First-principles data

DFT-r2SCAN predicts that MnRuFeAl (R3m) (remark: doubtful) has a D(E) averaged from about 0.4 eV below to about 0.4 eV above EF of 0.664 states/eV per atom and a largest single-site spin moment (m_max) of 2.900 μ_B.
vdW-DF-cx predicts that Nb-site W in BiPd₉Nb₂ (P4/mmm) (1 in 4) has a D(E) averaged from about 0.4 eV below to about 0.4 eV above EF of 0.826 states/eV per atom.
WC gives ordered BaIn₀.₅Ga₃.₅ (P4̄m2) a D(E) averaged from about 0.4 eV below to about 0.4 eV above EF of 0.288 states/eV per atom.
DFT-r2SCAN predicts that Nb substituting for Ta in TaTi3Si2Ge2 (Pmm2) (1 in 4) has a D(E) averaged from about 0.4 eV below to about 0.4 eV above EF of 0.517 states/eV per atom.